Simulation summary

Task: estimate the DFT-PBEsol result for In3Ag5Se4 (space group Cm) (remark: without LO-TO splitting).
Answer: highest zone-center phonon 235 cm-1

Q: What does DFT-PBE give for ordered Sn0.5Ge0.5O2 (space group Pmn21, #31) (+1.5% uniaxial strain along [100])?
A: The hole mass (harmonic mean over directions) is 1.520 m_e, the energy relative to the unstrained cell is 2.297 meV/atom and the uniaxial stress, positive in tension is 4.461 GPa.

Task: estimate the DFT-r2SCAN result for Cd4Hg2SSe5 (space group P3m1) (+0.5% uniaxial strain along [0001]).
Answer: lattice constant a 4.319 Å, lattice constant c 21.28 Å, density 6.172 g/cm³, mean distance to the nearest neighbour 2.636 Å, shortest distance from Hg to its first shell of neighbours 2.612 Å and longest distance from Hg to its first shell of neighbours 2.690 Å

Q: What does DFT-r2SCAN give for HfGeZrTiO8 (space group I-4, #82) (+0.8% biaxial strain in the (001) plane)?
A: The lattice constant a is 4.947 Å, the lattice constant c is 10.41 Å, the density is 6.753 g/cm³, the mean distance to the nearest neighbour is 1.875 Å, the shortest distance from Ti to its first shell of neighbours is 1.862 Å and the longest distance from Ti to its first shell of neighbours is 1.862 Å.

Task: estimate the DFT-PBE result for EuRh2As2 (space group I4/mmm, #139) (on the lattice of EuFe2As2).
Answer: magnetic moment 1.37 μB/atom

Q: What does DFT-PBE give for SrHfCu2Sb4 (space group P4mm) (at 6 GPa)?
A: The change in volume is -8.157 %.

Task: estimate the PBE+D3(BJ) result for ZnSnO2 (space group P4mm, #99).
Answer: static dielectric constant 13.0

Q: What does rev-vdW-DF2 give for Pt2Se3Te (space group P3m1) (-0.8% biaxial strain in the (0001) plane)?
A: The strain normal to the (0001) plane is 0.564 %.